When SrYAu2 (P4/mmm) is calculated with r²SCAN, the bare plasma frequency ωpl is 5.14 eV, the RMS Fermi velocity is 5.82 ×10⁵ m/s, the ρ0 × λ is 11.4 ×10⁻¹⁶ Ω m², the ħω_p,min is 4.75 eV, the highest plasma frequency ωp in any direction is 5.33 eV and the best-axis ρλ is 10.9 ×10⁻¹⁶ Ω m².
We ran r²SCAN on YNiGa3 (Pnma) and found that its bare plasma frequency ωpl is 3.64 eV, its RMS Fermi velocity is 5.08 ×10⁵ m/s, its ρ0 × λ is 19.6 ×10⁻¹⁶ Ω m², its ħω_p,min is 2.13 eV, its highest plasma frequency ωp in any direction is 5.12 eV and its best-axis ρλ is 10.1 ×10⁻¹⁶ Ω m².
When orthorhombic Ti2Si (titanium silicide) (Pnma, orthorhombic) is calculated with r²SCAN, the bare plasma frequency ωpl is 2.52 eV, the RMS Fermi velocity is 2.16 ×10⁵ m/s, the ρ0 × λ is 17.9 ×10⁻¹⁶ Ω m², the ħω_p,min is 1.92 eV, the highest plasma frequency ωp in any direction is 3.07 eV and the best-axis ρλ is 12.0 ×10⁻¹⁶ Ω m².
We ran r²SCAN on orthorhombic MgIn2GaSn2 intermetallic (Ibam, orthorhombic) and found that its bare plasma frequency ωpl is 5.19 eV, its RMS Fermi velocity is 8.89 ×10⁵ m/s, its ρ0 × λ is 17.6 ×10⁻¹⁶ Ω m², its ħω_p,min is 3.89 eV, its highest plasma frequency ωp in any direction is 5.93 eV and its best-axis ρλ is 14.1 ×10⁻¹⁶ Ω m².
We ran r²SCAN on orthorhombic PdPtP (palladium platinum phosphide) (Pnma, orthorhombic) and found that its bare plasma frequency ωpl is 3.37 eV, its RMS Fermi velocity is 4.40 ×10⁵ m/s, its ρ0 × λ is 20.3 ×10⁻¹⁶ Ω m², its ħω_p,min is 3.32 eV, its highest plasma frequency ωp in any direction is 3.42 eV and its best-axis ρλ is 19.6 ×10⁻¹⁶ Ω m².
When tetragonal Sr2Pd4AuAs3 (strontium palladium gold arsenide) (P-4m2, tetragonal) is calculated with r²SCAN, the bare plasma frequency ωpl is 4.16 eV, the RMS Fermi velocity is 5.50 ×10⁵ m/s, the ρ0 × λ is 16.2 ×10⁻¹⁶ Ω m², the ħω_p,min is 3.00 eV, the highest plasma frequency ωp in any direction is 4.64 eV and the best-axis ρλ is 13.1 ×10⁻¹⁶ Ω m².
We ran r²SCAN on tetragonal CaSc4Ir5 intermetallic (P4/mmm, tetragonal) and found that its bare plasma frequency ωpl is 5.20 eV, its RMS Fermi velocity is 8.75 ×10⁵ m/s, its ρ0 × λ is 16.6 ×10⁻¹⁶ Ω m², its ħω_p,min is 4.94 eV, its highest plasma frequency ωp in any direction is 5.33 eV and its best-axis ρλ is 16.1 ×10⁻¹⁶ Ω m².
When tetragonal Ta2CrPt9 intermetallic (P4/mmm, tetragonal) is calculated with r²SCAN, the bare plasma frequency ωpl is 2.57 eV, the RMS Fermi velocity is 3.79 ×10⁵ m/s, the ρ0 × λ is 34.4 ×10⁻¹⁶ Ω m², the ħω_p,min is 2.10 eV, the highest plasma frequency ωp in any direction is 2.78 eV and the best-axis ρλ is 29.7 ×10⁻¹⁶ Ω m².
When orthorhombic Sc5Sn2Ge2 (scandium tin germanide) (Cmce, orthorhombic) is calculated with r²SCAN, the bare plasma frequency ωpl is 2.44 eV, the RMS Fermi velocity is 3.77 ×10⁵ m/s, the ρ0 × λ is 32.3 ×10⁻¹⁶ Ω m², the ħω_p,min is 1.74 eV, the highest plasma frequency ωp in any direction is 3.05 eV and the best-axis ρλ is 21.7 ×10⁻¹⁶ Ω m².
When orthorhombic Fe3Ni13 intermetallic (Amm2, orthorhombic) is calculated with r²SCAN, the bare plasma frequency ωpl is 5.70 eV, the RMS Fermi velocity is 3.87 ×10⁵ m/s, the ρ0 × λ is 9.65 ×10⁻¹⁶ Ω m², the ħω_p,min is 5.45 eV, the highest plasma frequency ωp in any direction is 5.99 eV and the best-axis ρλ is 7.98 ×10⁻¹⁶ Ω m².
We ran r²SCAN+rVV10 on PtPS4 (P-1) and found that its bare plasma frequency ωpl is 1.39 eV, its RMS Fermi velocity is 1.76 ×10⁵ m/s, its ρ0 × λ is 50.4 ×10⁻¹⁶ Ω m², its ħω_p,min is 0.71 eV, its highest plasma frequency ωp in any direction is 1.92 eV and its best-axis ρλ is 30.2 ×10⁻¹⁶ Ω m².
When TlEu2S3 (P-3m1) is calculated with r²SCAN+rVV10, the bare plasma frequency ωpl is 0.65 eV, the RMS Fermi velocity is 0.57 ×10⁵ m/s, the ρ0 × λ is 81.1 ×10⁻¹⁶ Ω m², the ħω_p,min is 0.04 eV, the highest plasma frequency ωp in any direction is 0.79 eV and the best-axis ρλ is 54.4 ×10⁻¹⁶ Ω m².